Calculated properties

Calculations on interstitial Li in Si2CN4 (Aea2) with r²SCAN with HSE06 band edges (remark: a lower state may be missing; the carriers may be the host's own; a further charge may be stable) yield an only stable charge state of 1 e.
With DFT-HSE06, we obtain for Y on Ga's site in zinc-blende GaAs (F-43m) an only stable charge state of 0.00 e.
With DD-RSH-CAM, we obtain for P on As's site in CuAu-ordered GaAlAs2 (P-4m2) (an ordered alloy) an only stable charge state of 0.00 e.
With r²SCAN+rVV10 with HSE06 band edges, we obtain for the point defect Ar$_{\mathrm{i}}$ in zinc blende indium(III) phosphide (F-43m, cubic) (remark: a lower state may be missing) an only stable charge state of 0.00 e.
Calculations on the point defect Ru$_{\mathrm{Ge}}$ in tetragonal GeSi$_3$ (P-4m2, tetragonal) (chemically ordered alloy) with DD-RSH-CAM (remark: a further charge may be stable; this method missed its lab check) yield an only stable charge state of 0.00 e.
With r²SCAN with HSE06 band edges, we obtain for the point defect Y$_{\mathrm{Dy}}$ in cubic dysprosium(III) oxide (Dy$_2$O$_3$) (Ia-3, cubic) (Wyckoff 8a site, 6-fold coordinated by O, mean neighbour distance 2.28 Å) an only stable charge state of 0.00 e.
Calculations on Ga on As's site in alpha-As2Te3 (C2/m) (on the 4i site with 6 Te neighbours at a mean 2.88 Å) with DD-RSH-CAM (remark: a further charge may be stable; this method missed its lab check) yield an only stable charge state of 0.00 e.
With r²SCAN+rVV10 with HSE06 band edges, we obtain for the point defect Pd$_{\mathrm{i}}$ in rhombohedral germanium monotelluride (remark: a lower state may be missing; a further charge may be stable; this method missed its lab check) an only stable charge state of 0.00 e.
Calculations on the point defect P$_{\mathrm{As}}$ in zinc blende aluminum arsenide with r²SCAN with HSE06 band edges yield an only stable charge state of 0.00 e.
Calculations on Er on Ga's site in zinc-blende GaSb (F-43m) with r²SCAN+rVV10 with HSE06 band edges yield an only stable charge state of 0.00 e.
Calculations on the point defect Er$_{\mathrm{Ti}}$ in anatase (titania) with r²SCAN with HSE06 band edges (remark: a further charge may be stable; this method missed its lab check) yield an only stable charge state of -1 e.
With r²SCAN+rVV10 with HSE06 band edges, we obtain for Al on Sb's site in rhombohedral Sb2Te3 (R-3m) (remark: a further charge may be stable; this method missed its lab check) an only stable charge state of 0.00 e.
Calculations on the point defect La$_{\mathrm{In}}$ in cubic In$_3$AlAs$_4$ (P-43m, cubic) (chemically ordered alloy) with DFT-HSE06 yield an only stable charge state of 0.00 e.
Calculations on the point defect Ar$_{\mathrm{i}}$ in cuprite (dicopper oxide) with r²SCAN with HSE06 band edges (remark: a lower state may be missing; a further charge may be stable) yield an only stable charge state of 0.00 e.
With r²SCAN with HSE06 band edges, we obtain for the point defect Y$_{\mathrm{In}}$ in hexagonal indium(III) nitride (remark: this method missed its lab check) an only stable charge state of 0.00 e.
Calculations on the point defect Er$_{\mathrm{Y}}$ in cubic yttrium(III) oxide (Wyckoff position 24d, coordinated by 6 O at an average distance of 2.28 Å) with r²SCAN with HSE06 band edges (remark: a further charge may be stable) yield an only stable charge state of 0.00 e.